Al (P-62m) by r2SCAN => Al 3p partial density of states at the Fermi level per eV per Al atom 0.27
Pd3Ta4Te16 (C2/m, monoclinic) by r²SCAN+rVV10 => Pd 4d partial density of states at the Fermi level per eV per Pd atom 0.41, Ta 5d partial density of states at the Fermi level per eV per Ta atom 0.38, Te 5s partial density of states at the Fermi level per eV per Te atom 0.016, Te 5p partial density of states at the Fermi level per eV per Te atom 0.33
InRh2Sc (P4/mmm, tetragonal) by r2SCAN => Sc 3d partial density of states at the Fermi level per eV per Sc atom 0.077, Rh 4d partial density of states at the Fermi level per eV per Rh atom 0.084, In 5s partial density of states at the Fermi level per eV per In atom 0.022, In 5p partial density of states at the Fermi level per eV per In atom 0.13
CrW4 (I4/m, tetragonal) by r2SCAN => W 5d partial density of states at the Fermi level per eV per W atom 0.33, Cr 3d partial density of states at the Fermi level per eV per Cr atom 0.66